| Compound | Symmetry | Case | Functional | Remark | Calculated minimum vertical band gap [eV] |
|---|---|---|---|---|---|
| (11-20) AlB3N4 surface | No. 160 | 4.0 Å thick film | HSE12 | - | 2.569 |
| (100) KP surface | No. 19 | 12.0 Å thick film | PBEsol+D3(BJ) | doubtful: the gap is so narrow that the bands may be crossed or inverted | 0.086 |